DFT results

AsCMoTi (space group P63mc) by DFT (PBEsol) => computed band gap 0.00 eV
CrFeTa2 (space group Fm-3m), (001) plane strained biaxially by +3% by DFT (r2SCAN) => computed band gap 0.00 eV